GeSbTe2I in #164, start: r²SCAN by derived from G0W0 from r²SCAN → calculated mismatch between the G0W0 gap and 0.8 eV 0.32 eV
CaSnS2 in #129, start: r²SCAN by derived from G0W0 from r²SCAN → calculated mismatch between the G0W0 gap and 0.8 eV 0.04 eV